Computed values

1. Ta6AgPd3 [Amm2], on the lattice of Ta6AgAu3: PET-OMAD-S (machine-learned potential) (remark: without LO-TO splitting) highest phonon wavenumber at q = 0 (without LO–TO splitting) 169 cm⁻¹